{"formula": "Ba2HfS2Se2", "sg": "I4/mmm", "case": "-1.2% biaxial strain in the (001) plane", "xc": "DFT-PBEsol", "softest optical mode frequency at q = 0 (negative if unstable) [1/cm]": 42.05}
{"formula": "Be1 Se6 Zn5", "sg": "No. 156", "xc": "DFT-PBEsol", "softest optical mode frequency at q = 0 (negative if unstable) [1/cm]": 33.75, "orientationally averaged electronic relative permittivity ε_r,∞": 7.014, "long-wavelength index of refraction (isotropic average)": 2.648, "refractive index difference n_e − n_o": 0.036}
{"formula": "Mg3 Mn3 Se4 Te2", "sg": "No. 156", "case": "(0001)-plane biaxial strain: +2%", "xc": "DFT-HSE06", "remark": "not the ground state", "softest optical mode frequency at q = 0 (negative if unstable) [1/cm]": 25.34}
{"formula": "orthorhombic germanium(II) selenide", "xc": "BEEF-vdW", "softest optical mode frequency at q = 0 (negative if unstable) [1/cm]": 17.26}
{"formula": "Al3 As1 Ga2 P4", "sg": "No. 44", "case": "(010)-plane biaxial strain: +2.4%", "xc": "r2SCAN+D4", "softest optical mode frequency at q = 0 (negative if unstable) [1/cm]": 80.73, "orientationally averaged electronic relative permittivity ε_r,∞": 8.403, "long-wavelength index of refraction (isotropic average)": 2.899}
{"formula": "KBr2", "sg": "R-3m", "xc": "DFT-r2SCAN", "softest optical mode frequency at q = 0 (negative if unstable) [1/cm]": 27.11, "orientationally averaged electronic relative permittivity ε_r,∞": 3.110, "long-wavelength index of refraction (isotropic average)": 1.764, "refractive index difference n_e − n_o": 0.888}
{"formula": "Cs1 In1 S2", "sg": "No. 119", "xc": "SG4", "softest optical mode frequency at q = 0 (negative if unstable) [1/cm]": 57.78}
{"formula": "Fe1 Ga5 La1", "sg": "No. 123", "xc": "DFT-r2SCAN", "remark": "not the ground state; doubtful", "softest optical mode frequency at q = 0 (negative if unstable) [1/cm]": 30.39}
{"formula": "Ag2 Au1 In1", "sg": "No. 123", "xc": "PET-OMat-S (machine-learned potential)", "softest optical mode frequency at q = 0 (negative if unstable) [1/cm]": 56.22}
{"formula": "Se3 Si1 Tl2", "sg": "No. 2", "case": "(001)-plane biaxial strain: -0.8%", "xc": "DFT-HSE06", "softest optical mode frequency at q = 0 (negative if unstable) [1/cm]": 22.83}
{"formula": "LaCd3Al2", "sg": "P6/mmm", "xc": "DFT-PBEsol", "softest optical mode frequency at q = 0 (negative if unstable) [1/cm]": 26.78}
{"formula": "As2 Ba1 Ga2", "sg": "No. 166", "xc": "PET-OMat-S (machine-learned potential)", "softest optical mode frequency at q = 0 (negative if unstable) [1/cm]": 63.61}